Simulation summary

Mg16S15Br (321) [I-43m, #217] | r²SCAN (remark: perhaps lowered by a distortion) | surface energy per unit area 0.66 J m⁻²
MoNb2Hf (210) [F-43m, #216] | r²SCAN | surface energy per unit area 2.31 J m⁻²
ordered Ga1.75Al0.25Se5 (001) [Cm, #8] | r²SCAN+rVV10 | surface energy per unit area 0.24 J m⁻²
Pd2Sr2Sb (100) [C2/c, #15] | r²SCAN+rVV10 | surface energy per unit area 0.85 J m⁻²
NiW (101) [P2_1/m, #11], spin polarisation off | r²SCAN | surface energy per unit area 2.94 J m⁻²
ZrCu4Te4 (101) [I-42m, #121] | r²SCAN+rVV10 (remark: may be polar) | surface energy per unit area 0.68 J m⁻²
GaNaTe2 (211) [I4/mcm, #140] | r²SCAN | surface energy per unit area 0.24 J m⁻²
B2 TiRu [Pm-3m], (100) surface | r²SCAN | surface energy per unit area 2.98 J m⁻²
InV2N (0001) [P6_3/mmc, #194] | GGA-PBEsol | surface energy per unit area 1.72 J m⁻²
monoclinic Cu2SiS3 (110) | r²SCAN+rVV10 | surface energy per unit area 0.60 J m⁻²
Pt4Ta (121) [I4/m, #87] | r²SCAN | surface energy per unit area 1.81 J m⁻²
Mo2ScO6 (010) [P2_1/c, #14] | r²SCAN | surface energy per unit area 1.05 J m⁻²